- BeRu<sub>4</sub>Si<sub>2</sub> [Pnma]: r2SCAN V/N 12 Å³/atom
- NSn<sub>2</sub>Th [P4/nmm]: r2SCAN elastic shear modulus 25 GPa, Young's modulus (Y) 67 GPa